DFT results

* W2Cr, (101) film, about 12 Å thick ({310} on the underlying cubic axes), with Mo for the outermost W: HSE06 hybrid DFT work function Φ 3.4 eV
* orthorhombic Sc2Pd2Ge3 (Cmcm), (1 1 0) facet, 7.8-Å-thick slab: r2SCAN+SOC work function Φ 3.6 eV
* orthorhombic BaGa2Si2 (Cmcm), (1 0 0) facet, 8.5-Å-thick slab: DFT-LDA work function Φ 3.5 eV
* delta-Pd2Al3 (P-3m1), (11-20) facet, 8.4-Å-thick slab: optPBE-vdW work function Φ 4.8 eV
* TaSi2C3 (P3m1), (11-20) surface, 8.5 Å film: DFT (PBEsol) work function Φ 4.4 eV
* Mg4IrPtIn2 (P-6m2), (11-20) surface, 11.5 Å film: r2SCAN+SOC work function Φ 4.3 eV
* tetragonal Ti2Rh4Ni2B (I4/mmm), (1 0 1) facet, 8.8-Å-thick slab: r2SCAN+rVV10 work function Φ 5.3 eV
* trigonal Nb2Ru (P-3m1), (10-10) facet, 3.9-Å-thick slab: DFT-LDA work function Φ 4.2 eV
* tetragonal Ca2Ag (I4/mmm), (1 0 0) facet, 3.7-Å-thick slab: DFT (PBEsol) work function Φ 3.3 eV
* orthorhombic CaMg2Ir (Cmcm), (1 0 0) facet, 10.6-Å-thick slab: r2SCAN+SOC work function Φ 3.4 eV
* monoclinic TiVSn2S8 (P2/m), freestanding sheet, 2L: r2SCAN meta-GGA (remark: doubtful: the cells may differ in a second way, such as a distortion that only some of them made, so their differences needn't come from the stated change) work function Φ 6.2 eV
* HfPtPb, (110)-oriented film, thickness t ≈ 11 Å: SOGGA work function Φ 4.2 eV
* TiNbVIr, (110)-oriented film, t ≈ 13 Å, outermost Ir atoms replaced with Co: DFT (PBEsol) work function Φ 4.4 eV
* cubic ZrNbMn2 (Fm-3m), (1 1 0) facet, 6.5-Å-thick slab: MS-PBEl work function Φ 4.0 eV
* trigonal Eu2O2S (P-3m1), (11-20) facet, 7.7-Å-thick slab: DFT (PBEsol) work function Φ 4.2 eV
* tetragonal Hf3Si2 (P4/mbm), (1 0 1) facet, 8.0-Å-thick slab: GAM work function Φ 3.7 eV